Formula  Space group  System  Theory  Remark  Result
O in place of one N atom 2.1 Å below the TiN(100) surface  -  -  r2SCAN+rVV10 on rescaled rev-vdW-DF2 geometries  the same calculation in rev-vdW-DF2 missed its lab check on pure metals; run without spin, though it may be magnetic; reference state: run without spin, though it may be magnetic  seg. energy (ref. like site at depth 4.3 Å, negative favors this site) 0.39 eV
C  Fd-3m  Ge on C's site at the intrinsic stacking fault on (111), charge 0  PBEsol on rescaled r2SCAN geometries (VASP)  not checked against measurements  segregation energy at the site closest to the fault plane (negative = bound) -0.486 eV